With r²SCAN+rVV10, we obtain for C10H4F2O2S in Pnma (at 3 GPa) a mean electron effective mass of 2.03 electron masses.

Calculations on rhombohedral In₄Al₃P₆Sb in R3m (at the lattice parameters of In₄Ga₃P₆Sb) with DFT-PBEsol yield an elastic constant C13 of 39.71 GPa, an elastic constant C33 of 133.7 GPa, an elastic constant C44 of 30.17 GPa, a Poisson's ratio (Hill average) of 0.288, a longitudinal speed of sound in a polycrystal of 5.301 km/s and a transverse speed of sound in a polycrystal of 2.893 km/s.

Calculations on orthorhombic Mn₅Ni in Amm2 with DFT (r2SCAN) yield a lattice constant a of 3.937 Å, a lattice constant b of 2.449 Å, a lattice constant c of 12.91 Å, a density of 8.891 g/cm³ and a mean distance to the nearest neighbour of 2.414 Å.

Calculations on TiPd2 in I4/mmm (at 10 GPa) with OFR2 yield a density of states within about 0.2 eV of the Fermi level of 0.641 states/eV per atom and a mean Fermi velocity of 3.457 10⁵ m/s.